Calculated properties

crystal	space group	case	functional	remark	result
NiRu3GeSi	Pmn21	-	DFT-LDA	-	mean density of states in a window of roughly ±0.4 eV centred on EF 0.826 states/eV per atom
AlGa3N2P2	P3m1, no. 156	-	r²SCAN+D3(BJ)-ATM	-	mean density of states in a window of roughly ±0.4 eV centred on EF 0.054 states/eV per atom
MnP-type palladium monosilicide	Pnma, no. 62	-	MS2	-	mean density of states in a window of roughly ±0.4 eV centred on EF 0.254 states/eV per atom
silver indium diselenide	P4/nmm, no. 129	-	GGA-PBEsol	-	mean density of states in a window of roughly ±0.4 eV centred on EF 0.301 states/eV per atom
Ca2HfRuO6 (calcium hafnium ruthenium oxide)	I4/m, no. 87	-	PBE+rVV10L	-	mean density of states in a window of roughly ±0.4 eV centred on EF 0.291 states/eV per atom; spin polarisation near the Fermi level -77.78 %; largest atomic spin magnetic moment 1.404 Bohr magnetons
ZrNi4Sn intermetallic	F-43m, no. 216	Sb-for-Sn substitution (Sb(Sn)), on 1 of 4 sublattice sites	GGA-PBEsol	-	mean density of states in a window of roughly ±0.4 eV centred on EF 0.858 states/eV per atom; spin polarisation near the Fermi level -4.00 %; net spin magnetisation per cell 1.623 Bohr magnetons; largest atomic spin magnetic moment 0.113 Bohr magnetons
Ge2HfNbO8	P422, no. 89	-	GGA-PBEsol	-	mean density of states in a window of roughly ±0.4 eV centred on EF 0.198 states/eV per atom
cubic zirconium mononitride	-	-	DFT-LDA	-	mean density of states in a window of roughly ±0.4 eV centred on EF 0.318 states/eV per atom
Nb3Ir intermetallic	Pm-3n, no. 223	neutral Ir vacancy (V(Ir)), 32-site supercell	r2SCAN meta-GGA	-	mean density of states in a window of roughly ±0.4 eV centred on EF 0.785 states/eV per atom
Ge3Si4Sn3	R3m, no. 160	P-for-Si substitution (P(Si)) (site 1 of 4), doped with 8.33% phosphorus	GGA-PBE	doubtful	mean density of states in a window of roughly ±0.4 eV centred on EF 0.153 states/eV per atom
NaMg4Sc intermetallic	F-43m, no. 216	-	GGA-PBEsol	-	mean density of states in a window of roughly ±0.4 eV centred on EF 0.804 states/eV per atom
AlB3P4	C2/m	-	DFT-LDA	-	mean density of states in a window of roughly ±0.4 eV centred on EF 0.095 states/eV per atom
Ti2WAl9	P4/mmm	neutral Al vacancy (site 4 of 4), 24-atom cell	GGA-PBEsol	-	mean density of states in a window of roughly ±0.4 eV centred on EF 0.593 states/eV per atom
CSi3	P3m1, no. 156	P-for-C substitution (P(C)), doped with 25% phosphorus	DFT-LDA	-	mean density of states in a window of roughly ±0.4 eV centred on EF 0.186 states/eV per atom
HfSnS2Se2	-	Cl substituting for S in a sheet, 8.33% Cl	r2SCAN meta-GGA	-	mean density of states in a window of roughly ±0.4 eV centred on EF 0.074 states/eV per atom
C2SiW	P3m1, no. 156	neutral C vacancy (V(C)) (next to 4 Si), biaxially strained by -0.5% in the (0001) plane (ordered-cell indices), supercell of 32 atoms	GGA-PBEsol	-	mean density of states in a window of roughly ±0.4 eV centred on EF 0.364 states/eV per atom